Simulation summary

formula, space group, system, theory, remark, result
two-atom system of uncharged Ru and Hg in free space, -, "lowest-energy state found, separate α and β spatial orbitals", scalar-relativistic LDA, unlike r2SCAN's, 2M_S at R = 0.4 Å 2; 2M_S at R = 1.5 Å 0.00; 2M_S at R = 1.6 Å 0.00; 2M_S at R = 2.2 Å 2; 2M_S at R = 2.4 Å 2
an extra Au atom in amorphous Ta36Si14N50, -, "relaxed from the largest voids, mean over sites", r2SCAN meta-GGA, a learned potential made the glass, net Bader charge on Au in the relaxed resting position -0.51 e; Bader volume of Au at its equilibrium site 20.5 Å3; local magnetic moment of Au in the relaxed position 0.0 μ_B; distance from Au to its nearest neighbor at rest 2.21 Å
gas-phase reaction Al(CH2CHCH2)I2 → AlHI2 + CH2CCH2, -, -, transition-state theory on PBE0-D3(BJ) with Lindemann falloff, the same calculation in ωB97M-V missed its lab check on main-group rates; the saddle lies below the separated products, base-10 logarithm of the reaction rate constant in s⁻¹ at 300 °C in N2 at 100 Pa -3.8
two-atom system of uncharged Sc and Bi in free space, -, "lowest-energy state found, separate α and β spatial orbitals", scalar-relativistic r²SCAN, -, 2M_S at R = 2.4 Å 0.00
the reaction Si(CH3)2* → SiCH3* + CH3* on Al-terminated θ-CuAl2(001), -, -, harmonic transition-state theory on r²SCAN+rVV10//rev-vdW-DF2, the same calculation in rev-vdW-DF2 missed its lab check on barriers, "log₁₀ of the forward rate constant kf (s⁻¹) at 200 °C 2.3; log₁₀ of the forward rate constant kf (s⁻¹) at 300 °C 4.1; log₁₀ of the forward rate constant kf (s⁻¹) at 400 °C 5.4; log10 of the reverse rate constant in s⁻¹ at 300 °C, per site at unit coverages 5.1"
T-phase (P4mm) PbTiO3 (001) layer between two grounded Pt (001) contacts, -, "17 cation planes thick, ending in PbO, at -2% biaxial strain, fcc Pt strained to fit the film, abrupt single-domain model, at the interface that the polarization points away from", r²SCAN+rVV10, not checked against measurements, interplanar distance from the film's interfacial cation layer to the nearest electrode plane 2.65 Å; buckling of the interfacial electrode plane 0.32 Å; QTAIM charge per unit area on the closer half of the electrode 1.01 e/nm²; average atoms-in-molecules (AIM) charge q(O) of the film's outermost oxygen -1.02 e; maximum height of the film's O atoms above its outermost cation plane 0.53 Å
amorphous In-Ga-Zn oxide (In:Ga:Zn = 1:3:2), -, "Ga atom (bonded to 4 O at 1.82 to 1.85 Å), defect-free, quenched sample 5", HSE06 on r²SCAN geometries, such values missed their lab check; a learned potential made the glass, ⁷¹Ga quadrupolar coupling constant C_Q -7.0 MHz
interstitial F at the coincidence interface of Al-terminated θ-CuAl2(001) with TiN(001), -, "0.72 nm² of interface per solute atom, surface cell ratio 1:4, relative rotation 0°, residual TiN strain 0.3% / 0.3%", r2SCAN meta-GGA, "this method missed its lab check; an idealized interface, with no sites tried inside the TiN", "Rice-Wang change in work of separation per solute atom, solute on the CuAl2 fracture surface (negative if embrittling) -0.50 eV; solute effect on work of separation, ΔW_sep per unit area, solute on the CuAl2 cleavage surface -0.11 J m⁻²"
YNiSi3, Cmmm, "relaxed using the r2SCAN functional, a the shortest axis and b the longest", PBEsol + Boltzmann transport with a constant relaxation time, the same calculation in r2SCAN missed its lab check on Hall coefficients for a constant mean free path; a component's sign depends on the scattering that is assumed; so anisotropic that a polycrystal's value can lie far from the mean, "weak-field ordinary Hall coefficient at 295 K with the magnetic field along the a axis 0.816 ×10⁻¹⁰ m³/C; ordinary Hall coefficient R0 at 295 K in a weak field parallel to b (negative for electron-like carriers) 3.10 ×10⁻¹⁰ m³/C; normal Hall coefficient at 295 K in a weak magnetic field parallel to c (negative for n-type conduction) 0.054 ×10⁻¹⁰ m³/C; 295 K ordinary Hall coeff. (low field, avg. over directions, − for electrons, + for holes) 1.32 ×10⁻¹⁰ m³/C"
WSi2, I4/mmm, "free-standing wire, 0.58 nm across and running along [110],, 9-atom W3Si6 repeat unit", PBEsol on rescaled r²SCAN geometries, partly reconstructed from the ideal cut, maximum atomic magnetic moment 0.22 μ_B; minimum local magnetic moment (negative if antiparallel to the largest) 0.00 μ_B; signed sum of atomic magnetic moments in the 9-atom cell 0.57 μ_B
two-atom system of uncharged Kr and Hg in free space, -, "lowest-lying state found, rV(r)/(Z_1Z_2) in atomic units", scalar-relativistic r²SCAN, not checked against measurements, screening function at r = 0.35 Å 0.0830; screening function at r = 0.4 Å 0.0655; screening function at r = 0.45 Å 0.0520; screening function at r = 0.5 Å 0.0411; screening function at r = 0.6 Å 0.0265; screening function at r = 0.7 Å 0.0180
"Zr(NMe2)4 adsorbed on bare Si(100), with buckled dimers (p(2×2))", -, "adsorbed without dissociation, 0.85/nm²", r²SCAN+rVV10, -, shortest Zr_ads–Si_surf bond distance 3.03 Å; shortest N_ads–Si_surf bond distance 1.84 Å; largest change in Zr–N bond distance upon adsorption 0.320 Å; largest change in C–N bond distance upon adsorption 0.036 Å
rock salt TaC, Fm-3m, "H interstitial defect, ground-state configuration along the migration path", r2SCAN meta-GGA, not checked against measurements, "lowest eigenvalue of the elastic dipole tensor (positive for lattice expansion) 4.1 eV; P2, elastic dipole tensor eigenvalue with P1 ≤ P2 ≤ P3 (positive for expansion) 8.3 eV; maximum eigenvalue of the elastic dipole tensor Pij (positive = expansive) 8.3 eV"
"NH3 adsorbed on aminated monoclinic HfO2(001), with 3.8 bridging NH2 and 3.8 bridging OH per nm²", -, "coverage 0.95 per nm², intact", rev-vdW-DF2//r²SCAN+rVV10, "not checked against measurements; the surface is metastable, as it has a lower form", Ead (negative values indicate attraction to the surface) -0.81 eV
gaseous CF2CCHC(CF2)OH, -, -, PBE0-D3(BJ), -, "electric dipole moment 0.90 D; orbital energy of the HOMO, ε_HOMO -6.88 eV; computed HOMO-LUMO gap 5.09 eV; zero-point vibration energy 170.3 kJ mol⁻¹; standard molar entropy at 298 K 402 J/(mol K)"
wurtzite polymorph of ZnO with S substituting for 2.08 of every 100 anions, -, "Zn48O47S supercell, cell shape and volume relaxed to zero stress", r²SCAN+rVV10, not checked against measurements, "ε11^S (static, ⊥ c) 8.79; static dielectric tensor component ε33 at fixed strain 9.61"
"ZrO2:Ba (Pca2₁, 3.12% cation-site substitution, 1.56% of O sites vacant for charge balance)", -, "+1% biaxially strained (111) film, disorder represented by a single Zr31BaO63 SQS, concerted polarization flip, polar and spacer layers exchanging roles", r²SCAN+rVV10, this method missed its lab check; real films switch at far lower fields, "Ec,int from the path's maximum slope, forward direction 8.7 MV/cm; homogeneous-switching coercive field from the path's steepest slope, backward 7.8 MV/cm"
gaseous CrCl2, -, -, ωB97M-V//PBE0-D3(BJ), -, ground-state spin multiplicity (2S+1) 5
gas-phase dissociative ionization e⁻ + IrCp(PMe3) → IrCp + PMe3⁺ + 2 e⁻, -, -, PBE0-D3(BJ)//ωB97X-D3(BJ), not checked against measurements, thermodynamic threshold (T = 0 K) 10.58 eV
Si–N bond cleavage in the silicon oxynitride cluster model Si(OSiH3)2(OH)-NHSiH3 by HF in aqueous solution, -, "with 3 extra explicit water molecules and 1 M etchant, via an associative route other than the lowest route identified", r²SCAN-D4/SMD//B3LYP-D4, this method missed its lab check; ωB97M-V's Si-N barriers are far below those from measured etch rates, Δ‡G at 25 °C (greatest increase from the reactants or any preceding local minimum) 52.7 kJ mol⁻¹
"4H-SiC(0001), with one OH on each top Si atom", -, "ordered monolayer of the silanetriol C12H28O3Si (O-H* + R-Si(OH)3 → O-Si(OH)2R* + H2O, R = dodecyl), coverage 3.49 molecules nm⁻², 2 per surface cell", BEEF-vdW on rev-vdW-DF2 geometries, not checked against measurements; on the hexagonally stacked one of this polytype's two terraces; the silanes aren't cross-linked, grafting energy per molecule from the vapour onto the ungrafted surface (favourable when negative) -0.79 eV
a-InGaZnO4 (cooling rate 270 K/ps), -, "O atom (neighbours Ga at 1.87 Å (which has 4 O), In at 2.07 Å (5 O), In at 2.14 Å (5 O); 2.31 Å from the defect) at an O vacancy holding one H (charge +1; as H on metal; the missing O was bonded to 2 In and 1 Ga; nearest metals Ga at 1.9 Å, In at 2.1 Å, In at 2.5 Å, Ga at 3.5 Å and In at 3.5 Å)", LAK ΔSCF on r²SCAN geometries, "not checked against measurements; a learned potential made the glass; without the cell's charged background, about 0.2 eV higher per unit of positive charge", O 1s core-level binding energy shift relative to the O average in the defect-free film 0.56 eV
"oxygen-deficient ferroelectric o-phase HfO2 (Pca2_1), uncompensated, O-site vacancy fraction 1.56%", -, "zero stress, Hf32O63 supercell, homogeneous polarization switching via the tetragonal phase", r²SCAN+rVV10, -, mean anion shift relative to the cation sublattice 0.588 Å; effective charge of an anion over its travel -1.95 e
amorphous SiO2 with 1.4 free OH per nm², -, "etch step (*O)3Si(OH) + HF(g) + H2O(g) → (*O)2SiF(OH) + *OH + H2O(g) (HF breaking the Si-O back bond, with H2O as the proton's relay), at the Si that starts bonded to O at 1.62, O at 1.63, O at 1.65 and O at 1.66 Å, whose 1.66 Å bond breaks, 1.45 nm² cell", HSE06-D3(BJ)//r²SCAN+rVV10, "one patch of a glass that a learned potential made; one site of one small amorphous model; other bonds change too; the surface is metastable, as it has a lower form", "computed thin-slab band gap including surface states after the reaction step and removal of any gaseous product 6.85 eV; slab HOMO energy vs. vacuum after reaction, with any gas-phase product removed -8.40 eV; position of the slab's lowest empty electronic level after the step and loss of any gaseous product (vacuum level set to zero) -1.55 eV"